First-principles data

La2SeCl2 (No. 166); r²SCAN+rVV10; unscreened Drude plasma energy: 3.30 eV; smallest principal Drude plasma energy ħω_p: 0.24 eV; energy of the lowest-lying plasmon: 9.75 eV; absorptance averaged over the solar spectrum in the opaque limit: 56 %; T_lum (film thickness 10 nm): 61 %; width of the hyperbolic frequency range: 1.19 eV
A15 Fe (No. 223); r2SCAN; wavelength of the dip in reflectivity: 410 nm; reflectance at the dip minimum: 50 %